Calculations on Hf$_\text{Al}$-Ge$_\text{Al}$ in aluminum nitride (charge -1, spin 1/2, about Cs symmetry, nucleus: Al with 4 N at 1.88 to 1.90 Å, 5.3 Å from the atom with the most spin, mean of 2 alike) with r²SCAN on HSE06 geometries (remark: the isotropic part lacks core polarization) yield an isotropic ²⁷Al hyperfine coupling a of 10.7 MHz and an axial ²⁷Al hyperfine coupling b (A∥ = a + 2b) of 0.78 MHz.